{"compound": "BaBi5(100)", "space_group": "Immm", "system": "5.1 Å slab", "method": "WC", "remark": "doubtful", "density of states within about 0.2 eV of the Fermi level [states/eV per atom]": 0.349}
{"compound": "CdZnSeTe", "space_group": "Cc", "system": "(010) surface, 17.2 Å film", "method": "HISS", "ionization potential [eV]": 6.22}
{"compound": "Ti4AuC2As(11-20)", "space_group": "P-6m2", "system": "4.6 Å slab", "method": "r2SCAN meta-GGA", "mean distance to the nearest neighbour [Å]": 2.200, "distance between the film's outermost nuclei [Å]": 3.846, "shortest distance between two atoms [Å]": 1.979}
{"compound": "Pb3Sn2S5(100)", "space_group": "C2/m", "system": "10.6 Å slab", "method": "PET-OMat-S (machine-learned potential)", "surface energy [J/m2]": 0.40}
{"compound": "URe3O12", "space_group": "Im-3m", "method": "DFT (PBEsol)", "transverse speed of sound in a polycrystal [km/s]": 3.618, "elastic Debye temperature [K]": 496.3}
{"compound": "Sc5In4Ga", "space_group": "P4/mmm", "system": "(110) surface, 9.0 Å film", "method": "SevenNet-0 (machine-learned potential)", "surface energy [J/m2]": 0.94}
{"compound": "CoPd3(100)", "space_group": "I4/mmm", "system": "7.6 Å slab", "method": "DFT (PBEsol)", "magnetic moment [μB/atom]": 0.80}
{"compound": "Ti4Cu2Al3Pt", "space_group": "Amm2", "method": "EAM (force field)", "bulk modulus [GPa]": 86}
{"compound": "V2AuS4(100)", "space_group": "Imm2", "system": "4.7 Å slab", "method": "PBEsol+DMFT", "largest lasting moment of a d shell in the paramagnet [μB]": 0.380, "largest instantaneous moment of a d shell [μB]": 1.829, "mass enhancement of the quasiparticles": 1.338}
{"compound": "Mo2Ru3Ni", "space_group": "P-6m2", "method": "r2SCAN meta-GGA", "remark": "doubtful", "bulk modulus [GPa]": 271}
{"compound": "MgSc2RuC", "space_group": "P4/mmm", "system": "neutral missing Sc atom (v_Sc), 30-atom supercell", "method": "GAM", "density of states within about 0.4 eV of the Fermi level [states/eV per atom]": 0.506}
{"compound": "tin disulfide", "space_group": "R-3m", "method": "PET-OMAD-S+D3(BJ) (machine-learned potential)", "remark": "doubtful: it relaxed to a cell whose proportions differ from the given one's by over 8%", "volume [Å³/atom]": 21.1}